Simulation summary

H-MoTe2 (one layer) on a polar CuGaP2Se6 monolayer substrate (√3×√3 on 1×1 cells, rotated by 30°, the polar layer strained to fit, the polar layer's dipole towards H-MoTe2, which lies on its side with the Cu) was studied in HSE06 on r²SCAN+rVV10 geometries (remark: not checked against measurements; the polarity is only the starting one, as the polar layer doesn't keep both), where its valence band offset (H-MoTe2's edge minus the polar layer's) equals 0.325 eV, its valence band edge of H-MoTe2 relative to the vacuum below the polar layer equals -5.181 eV, its conduction band offset (H-MoTe2's edge minus the polar layer's) equals 0.260 eV and its conduction band edge of H-MoTe2 relative to the vacuum below the polar layer equals -3.639 eV.
Sn(Si)-Au(Si) in diamond cubic silicon in Fd-3m (net spin 2 μB at charge +1 and 1 μB at charge 0) was studied in r2SCAN meta-GGA (remark: the spin is unsure), where its generalised configuration coordinate offset ΔQ between the +1 and 0 charge states equals 2.13 amu^½ Å and its ΔR_max between charge states +1 and 0 equals 0.11 Å.
Within r2SCAN meta-GGA, an O atom (bonded to 1 In, 1 Ga and 1 Zn; 3.07 Å from the defect) at an O vacancy (charge +2; the missing O was bonded to 2 Ga and 2 Zn; nearest metals Ga at 2.1 Å, Zn at 2.2 Å, Zn at 2.4 Å, Ga at 2.4 Å and Zn at 3.2 Å) in amorphous In-Ga-Zn oxide (In:Ga:Zn = 2:1:3) (remark: such values missed their lab check; a learned potential made the glass) is found to have a ¹⁷O NMR quadrupolar coupling parameter C_Q of 5.80 MHz and an asymmetry parameter of the nuclear quadrupole interaction of 0.75.
Within CCSD(T)//ωB97X-D3(BJ), the gas-phase dissociative ionization e⁻ + TaF4(SMe) → TaF3(SMe) + F⁺ + 2 e⁻ (remark: not checked against measurements) is found to have a thermochemical reaction threshold ΔE(0 K) of 23.31 eV.
the SiH2I2* → SiH2I* + I* step on Si-terminated NiSi2(111) at a CH2CHCH2 precoverage of 5.2 nm⁻² (1.15 nm² cell) was studied in harmonic transition-state theory on rev-vdW-DF2 (remark: this method missed its lab check on clean surfaces' barriers; the layer has a lower arrangement that the search missed; the barrier may be too high, as the path starts above the reactants' lowest state; the surface itself rearranges; the layer rearranges into a higher form than its reference, and a lower one may exist; the search may have missed a lower arrangement of the layer; only an estimate, as no saddle converged), where its log10 of the reactive sticking coefficient at 300 °C, neglecting site blocking by the layer equals -15.4.
Within HSE06 on r²SCAN geometries, an O atom (bonded to 3 Ga; 3.26 Å from the defect) at an O vacancy with one H 2.6 Å away (charge -1; as H on metal; the missing O was bonded to 4 Ga; the metals nearest to the vacant site are Ga at 1.5 Å, Ga at 1.8 Å, Ga at 2.3 Å, Ga at 2.3 Å and Ga at 3.3 Å) in glassy Ga2O3 (remark: such values missed their lab check; a learned potential made the glass; metals trap two of the electrons) is found to have a ¹⁷O NMR quadrupolar coupling parameter C_Q of 5.68 MHz.
Within PBE0-D3(BJ)/SMD//B3LYP-D4, the breaking of the Si-O bond in a cluster model of SiO2, Si(OSiH3)F2-OSiH3, on reaction with H3PO4 in the aqueous phase (2 further explicit waters, etchant at 1 mol/L, associative path) (remark: this method missed its lab check; the change with temperature is unreliable) is found to have a log10(k_Eyring/s⁻¹) per bond at 80 °C with 1 mol/L etchant of 1.9 and a log10(k_Eyring/s⁻¹) per bond at 160 °C with 1 mol/L etchant of 2.2.
Within r2SCAN meta-GGA, a Ga atom (bonded to 4 O; 2.44 Å from the defect) at interstitial H (charge -1; as a hydroxyl; nearest metals Ga at 2.4 Å, In at 2.7 Å, Ga at 3.0 Å, Ga at 3.3 Å and Ga at 3.4 Å) in amorphous multicomponent oxide with In, Ga and Zn cations in a mole ratio of 1:4:1 (remark: such values missed their lab check; a learned potential made the glass; metals trap two of the electrons, and in HSE06 such forms are almost never as stable as charge +1; includes a lasting rearrangement of the glass; the sign means little, as η is near 1) is found to have a NQCC C_Q for Ga-71 of 13.6 MHz and an asymmetry parameter of the nuclear quadrupole interaction of 0.97.
Within HISS, an O vacancy near the interface of SiO2 on Si0.5Ge0.5(001) strained to Si (0.9 Å into the Si0.5Ge0.5 from interface 1, total charge 0, reaction: Si-Si + HF → Si-F + H-Si) (remark: one path at one site in one model; not checked against measurements) is found to have an E_a,rev of 2.69 eV.
a free-standing (-111) film of 6 cation layers cut from monoclinic (P21/c) ZrO2 (bare, doped with 1 Hf for Zr per 44 Å² cell, dopants in the outermost cation layer) was studied in one-shot HSE06 on r²SCAN+rVV10 orbitals and geometries (remark: not checked against measurements), where its solution energy (taking up monoclinic HfO2 and giving off monoclinic ZrO2) equals 0.058 eV per Hf.
The Ga(Be) defect in wurtzite beryllium oxide in P6_3mc (charge -1, no free-carrier scattering, averaged over directions) was studied in r²SCAN + T-matrix and Boltzmann transport (remark: this method missed its lab check on dopants that give free carriers; the defect's scattering is probably a little low), where its phononic thermal conductivity at 300 K with 1 × 10¹⁷ defects per cubic centimeter equals 352 W m-1 K-1, its lattice thermal conductivity (LTC) with 1 × 10^18 defects/cm^3 at T = 300 K equals 341 W m-1 K-1, its lattice thermal conductivity (LTC) with 1 × 10^19 defects/cm^3 at T = 300 K equals 273 W m-1 K-1, its lattice thermal conductivity κ_L (300 K, 1e20 defects/cm³) equals 108 W m-1 K-1 and its phonon thermal conductivity at 300 K and a defect density of 1 × 10²¹ cm⁻³ equals 25.0 W m-1 K-1.
The Tc(Ge) defect in rutile germanium dioxide in P4_2/mnm (in its lowest form at each charge) was studied in DD-r²SCAN (remark: the supercell may bias an open shell's anisotropy; not checked against measurements), where its lowest diagonal component of the elastic dipole tensor in its principal axes, for charge state +2 and a Fermi level at the valence band edge (positive if it swells the crystal) equals 4.1 eV, its intermediate principal value of the elastic dipole tensor (positive = expansive) for charge state +2, Fermi level at the VBM equals 11.1 eV and its largest principal value of the elastic dipole tensor in charge state +2 with the Fermi level at the VBM (positive for lattice expansion) equals 12.7 eV.
Within r²SCAN+rVV10, a surface Pd atom (bonded to 9 Pd, and to Zn of the adsorbate; level with the adsorbate-free surface's top heavy atom; one of 3 alike) beside the adsorbed product of the step ZnEt2 → ZnEt* + Et* on adsorbate-free Pd (111) facet (coverage 0.95 per nm²) (remark: the product may have lower forms) is found to have a shortest Pd-Pd bond distance of 2.73 Å, a longest Pd-Pd bond distance of 2.79 Å and a Pd(surface)-Zn(adsorbate) bond distance of 2.52 Å.
Within transition-state theory on HSE06-D3(BJ)//r²SCAN+rVV10, the reaction N-H* + ZrCl4 → N-ZrCl3* + HCl (first ligand exchange) on AlN(10-10), with one NH2 on each top Al and one H on each top N (0.93 nm² cell) (remark: r2SCAN+rVV10 missed its lab check on barriers; other bonds change too; the products lie above the transition state) is found to have a decimal log of the rate constant in s⁻¹ for passing the barrier from an intermediate at 100 °C of 5.5, a decimal log of the rate constant in s⁻¹ for passing the barrier from an intermediate at 200 °C of 7.0, a decimal log of the rate constant in s⁻¹ for passing the barrier from an intermediate at 300 °C of 7.9 and a decimal log of the rate constant in s⁻¹ for passing the barrier from an intermediate at 400 °C of 8.6.
A Ga atom (bonded to 4 O at 1.80 to 1.88 Å) (the higher in coupling of 2 such) in amorphous GaZnO_x (Ga/Zn = 1/2) (defect-free, quenched sample 3) was studied in r2SCAN meta-GGA (remark: such values missed their lab check; a learned potential made the glass), where its NQCC C_Q for Ga-71 equals -9.5 MHz and its asymmetry parameter of the nuclear quadrupole interaction equals 0.72.
The etch step *W + *OH + HBr(g) → *W-Br + H2O(g) (HBr turning OH into H2O; once the site has reacted with 1 HBr) on bare monoclinic WO3(001) (1.08 nm² cell) was studied in HSE06-D3(BJ)//r²SCAN+rVV10 (remark: not checked against measurements; other bonds change too), where its lowest reaction energy found among the sites, separated reactants to separated products equals 0.12 eV.